DFT results

| crystal | space group | case | method | result |
|---|---|---|---|---|
| ordered In₀.₂₅Al₀.₇₅P | P-43m | gold substituting for aluminum (Au(Al)), an ordered alloy | DD-RSH-CAM | d_min(Au–P), q = +2 2.42 angstrom; Au off-site displacement, q = +2 0.06 angstrom; d_min(Au–P), q = +1 2.42 angstrom; Au off-site displacement, q = +1 0.08 angstrom; d_min(Au–P), q = 0 2.45 angstrom; Au off-site displacement, q = 0 0.04 angstrom |
| GaAl3P4 | P-43m | interstitial Au, an ordered alloy | DD-RSH-CAM | d_min(Au–P), q = +1 2.47 angstrom; d_min(Au–P), q = -1 2.31 angstrom |